[DD-PBE0 on r2SCAN geometries] an extra Ni atom in amorphous ZnSnO3, charge +2, Fermi level at mid-gap, mean over cells' lowest sites (remark: not checked against measurements; a learned potential made the glass): solution energy relative to an isolated Ni atom = -6.02 eV
[LAK on r2SCAN geometries] amorphous indium zinc oxide with an atomic In:Zn ratio of 1:3, O atom (bonded to 1 In and 4 Zn; 3.63 Å from the defect) at interstitial H (charge -1; as H on metal; nearest metals Zn at 1.6 Å, Zn at 1.9 Å, In at 2.2 Å, Zn at 3.0 Å and Zn at 3.1 Å) (remark: such values missed their lab check; a learned potential made the glass; usually not the lowest form at this charge): nuclear quadrupole coupling constant C_Q of ¹⁷O = 2.06 MHz
[harmonic transition-state theory on rev-vdW-DF2] Ru(C2H5)Cp(CO)2_ads → Ru(CH3CH)Cp(CO)2_ads + H_ads on Ru(0001) precovered with 5.0 nm⁻² C₂H₅, simulation cell of 1.59 nm² in the surface plane (remark: this method missed its lab check on clean surfaces' barriers; the layer rearranges into a higher form than its reference, and a lower one may exist; the search may have missed a lower arrangement of the layer; any barrier to entering the layer is left out; may be too fast, as any rise to the separated fragments isn't counted): log₁₀ of the reaction probability per gas-surface collision at 300 °C, without blocking by the layer = -2.3
[DFT (PBEsol)] isolated Co adatom on single-layer MoSe₂ (remark: the same calculation in r2SCAN+rVV10 missed its lab check on barriers; assumes that the spin changes freely along the path): hopping diffusion barrier E_hop along the lowest-barrier direction = 1.425 eV
[r2SCAN on HSE06 geometries] InP, (O_P + Va_In) complex, charge -1, spin 1/2, about Cs symmetry, nucleus: In with 4 P at 2.55 to 2.57 Å, 2.55 Å from the atom with the most spin (remark: the isotropic part lacks core polarization; in a test radical the isotropic part was over 25% off the all-electron value): isotropic hyperfine coupling constant a_iso for ¹¹⁵In = -85.7 MHz, anisotropic ¹¹⁵In hyperfine interaction constant b (A∥ = a + 2b) = -1.47 MHz
[ωB97M-V/SMD//B3LYP-D4] aqueous cleavage of the Si-O bond of Si(OSiH3)2(O⁻)-OSiH3 (a cluster model of SiO2 in an alkali) by H3PO4, 3 added explicit waters, c(etchant) = 1 mol/L, along the associative path (remark: this method missed its lab check): contribution of the gas-phase electronic energy to Δ‡G at T = 25 °C = 34.2 kJ mol⁻¹, continuum solvation correction ΔΔG_solv to the free-energy barrier at 25 °C = 11.2 kJ mol⁻¹, contribution of the zero-point energy change to the free energy of activation at 25 °C = 0.6 kJ mol⁻¹, thermal enthalpy contribution to the Gibbs free energy of activation at 25 °C = -3.9 kJ mol⁻¹, ΔG‡ − ΔH‡ at 25 °C (entropic term, −TΔS‡) = 11.5 kJ mol⁻¹
[hybrid DFT (HSE06)] GaP, point defect Cu_Ga, charge 0, spin 1, about C3v symmetry, nucleus: P with 1 Cu at 2.27 Å and 3 Ga at 2.34 Å, 2.27 Å from the atom with the most spin (remark: sensitive to the k-mesh): ∫(ρ↑ − ρ↓) dV over the atom's Voronoi cell = 0.041 electrons, net p-electron spin within the atom's projector augmented-wave sphere = 0.024 electrons, d-orbital spin population in the atom's PAW sphere = 0.004 electrons
[PBEsol on rescaled r2SCAN geometries] CuAl2 [I4/mcm], W-O pair (W on Al's site and interstitial O), θ phase structure, 96-site supercell, 2.22 Å apart, sharing no host neighbours, O beside 3 Al (remark: not checked against measurements; the interaction reaches far, so further shells and periodic images may matter): binding energy (positive for attraction) = -0.675 eV
[HSE06 on r2SCAN geometries] amorphous In-Ga-Zn oxide (In:Ga:Zn = 1:2:1), O atom (bonded to 3 Ga; 3.62 Å from the defect) at an O vacancy holding one H (charge +1; as H on metal; the missing O was bonded to 1 In, 1 Ga and 1 Zn; nearest metals Ga at 1.8 Å, Zn at 2.3 Å, In at 2.6 Å, Ga at 3.2 Å and Zn at 3.3 Å) (remark: such values missed their lab check; a learned potential made the glass): nuclear quadrupole coupling constant C_Q of ¹⁷O = 5.22 MHz
[binary-encounter-Bethe (BEB) theory on Hartree-Fock orbitals with an ωB97M-V threshold] gaseous InH2(OiPr), name: dihydrido(isopropoxo)indium (remark: this method missed its lab check): maximum total electron-impact ionization cross section = 14.8 Å²
[LAK on r2SCAN geometries] amorphous gallium zinc oxide with an atomic Ga:Zn ratio of 2:1, Zn atom (bonded to 4 O; to 5 O without the defect; 2.32 Å from the defect) at an O vacancy (charge +2; the missing O was bonded to 2 Ga and 1 Zn; nearest metals Ga at 1.8 Å, Zn at 2.3 Å, Ga at 2.4 Å, Ga at 3.1 Å and Ga at 3.1 Å) (remark: such values missed their lab check; a learned potential made the glass): ⁶⁷Zn NMR quadrupolar coupling parameter C_Q = 19.2 MHz
[rev-vdW-DF2] (111) face of bare nickel, ordered monolayer of the thiol C12H10S (R-SH → RS* + ½ H2, R = biphenyl-4-yl) (remark: not checked against measurements; a small difference, which magnifies errors): grafting energy per additional molecule between grafting densities of 3.21 and 3.85 nm⁻² (negative = favourable) = -1.9 eV, grafting energy per additional molecule between grafting densities of 3.85 and 4.81 nm⁻² (negative = favourable) = -2.0 eV